First-principles data

[rev-vdW-DF2] Al(CH3)3* to Al(CH3)2* + CH3* conversion on an acac-precovered Ru(0001) surface (2.5 acac per nm²), 1.59 nm² cell, acac: acetylacetonate (remark: this method missed its lab check on clean surfaces' barriers; the barrier may be too low, as DFT didn't follow the whole path; any barrier to entering the layer is left out; the saddle is mainly another motion than the bond's breaking): E_TS − E(gas-phase reactant) = -0.74 eV
[r²SCAN-D4//ωB97X-D3(BJ)] gas-phase dissociative electron attachment e⁻ + V(NtBu)H3 → V(NtBu)H2 + H⁻ (remark: not checked against measurements; the double hybrid and the other functionals disagree): thermochemical onset at 0 K = 1.74 eV
[r²SCAN with a full core hole] amorphous oxide of In and Zn in the atomic ratio 1:5, O atom (of a hydroxyl; neighbours Zn at 1.99 Å (which has 5 O), Zn at 2.03 Å (4 O), Zn at 2.15 Å (5 O); H at 0.967 Å; 0.97 Å from the defect) at interstitial H (charge +1; as a hydroxyl; nearest metals Zn at 2.2 Å, Zn at 2.3 Å, Zn at 2.5 Å, Zn at 2.8 Å and Zn at 2.9 Å), spectrum broadened by 1 eV, photon energies calibrated using the experimental ZnO peak (remark: such values missed their lab check; a learned potential made the glass): O K-edge XAS peak position (5th of 5 peaks) = 546.0 eV
[DFT (LDA)] MoSSe bilayer sliding from AbA BcB to AbA CaC stacking, lower layer Se-Mo-S and upper layer S-Mo-Se from the bottom, under -4% biaxial strain, stacking listed bottom to top, anions in uppercase (remark: not checked against measurements): unit-cell parameter frozen at the single-layer value for the imposed strain = 3.054 angstrom, change in electrostatic potential difference across the slab (vacuum above minus vacuum below) = 168.6 mV, reversible 2D polarisation P_⊥ (half the absolute change in perpendicular dipole moment per unit area) = 0.746 pC/m, sliding energy barrier = 17.93 meV per unit cell, area-normalized sliding barrier = 2.220 meV Å⁻², maximum lateral force per unit area during interlayer sliding = 645 MPa
[r²SCAN+rVV10] wurtzite-type Al0.75Sc0.25N with calcium substituted on 4.17% and silicon on 4.17% of the cation sites, zero stress, one Al32Sc12Si2Ca2N48 SQS supercell, coherent switching path through the planar layered-hexagonal structure (remark: not checked against measurements): ferroelectric switching barrier = 137.8 meV per formula unit, end-point energy difference of the switching path (final minus initial) at fixed dopant arrangement = 16.8 meV per formula unit, spontaneous polarization P_s (half the switched charge along c) = 115.0 μC/cm2
[BEEF-vdW on rev-vdW-DF2 geometries] bare (110)-oriented RuAl surface, ordered monolayer of the phosphonic acid C12H24F3O3P (R-PO(OH)2 → RPO3H* + ½ H2, R = 12,12,12-trifluorododecyl) (remark: not checked against measurements; r2SCAN+rVV10's magnetism here may be an artefact; a small difference, which magnifies errors): reaction energy ΔE_r per molecule inserted into the monolayer (from 3.19 to 3.99 molecules/nm², negative if downhill) = -1.1 eV
[PBEsol on rescaled r²SCAN geometries] MoSi2 [I4/mmm], decohesion at a (001) layer of rhenium atoms substituting for molybdenum, C11b, Re areal density 2.44 atoms/nm², i.e. 1 per 4 primitive cells of the cleavage plane, no net charge, cleavage between layers separated by 1.33 Å, symmetric Si termination (remark: not checked against measurements): W_sep(with Re) − W_sep(pure) per Re atom for rigid cleavage = -0.20 eV, rigid-block cohesive strength estimated at the separation of maximum traction in r2SCAN = 36.1 GPa, relative change in cohesive strength vs. the pure crystal (estimated at the r2SCAN peak-stress separation) = 0.6 %
[harmonic transition-state theory on rev-vdW-DF2] AlClF2(a) → AlF2(a) + Cl(a) on the Al-terminated (100) face of NiAl (remark: this method missed its lab check on barriers): decadic logarithm of the forward rate coefficient in s⁻¹ at 200 °C = 10.2, decadic logarithm of the forward rate coefficient in s⁻¹ at 300 °C = 10.7, decadic logarithm of the forward rate coefficient in s⁻¹ at 400 °C = 11.1, log10 of the reverse rate constant in s⁻¹ at 300 °C, per site at unit coverages = 10.3, log10 γ at 300 °C, γ = reaction probability per gas-surface collision = 0.0
[r²SCAN with a full core hole] amorphous 3:1:1 indium-gallium-zinc oxide, O atom (of a hydroxyl; neighbours Ga at 1.93 Å (which has 5 O), Ga at 2.11 Å (6 O), In at 2.62 Å (6 O); H at 0.982 Å; 0.98 Å from the defect) at interstitial H (charge +1; as a hydroxyl; nearest metals Ga at 2.4 Å, In at 2.6 Å, Ga at 2.6 Å, In at 2.9 Å and In at 2.9 Å) (remark: such values missed their lab check; a learned potential made the glass): E_onset(with defect) − E_onset(without defect) for the same atom's O K-edge absorption = 1.73 eV, O K-edge absorption centroid shift relative to the same atom without the defect = 0.75 eV
[HSE06-D3(BJ)//r²SCAN+rVV10] hydroxylated MgO(111), with 13.1 bridging OH per nm², reaction O-H* + ZnEt2 → O-ZnEt* + C2H6 (first ligand exchange), 0.91 nm² supercell: lowest unoccupied eigenvalue of the final-state slab (E_vac = 0, any gas-phase product removed) = -1.71 eV
[DD-PBE0 on HSE06 geometries] zinc blende GaP [F-43m], complex of a S-on-P substitution and a missing Ga atom (SP–VGa), charge state 0, S = 1, approximately C_3v symmetry: total spin population on the Ga atoms = 0.19 electrons, total spin population on the P atoms = 1.80 electrons, total spin population on the S atoms = 0.01 electrons
[transition-state theory on PBEsol with r²SCAN+rVV10's prefactor] single S adatom on the Mg(0001) surface (remark: the same calculation in r2SCAN+rVV10 missed its lab check on barriers): jump rate per path along the easiest diffusion direction at 25 °C = 3.5e+08 s⁻¹, jump rate per path along the easiest diffusion direction at 100 °C = 2.4e+09 s⁻¹, jump rate per path along the easiest diffusion direction at 250 °C = 2.2e+10 s⁻¹, jump rate per path along the easiest diffusion direction at 400 °C = 7.5e+10 s⁻¹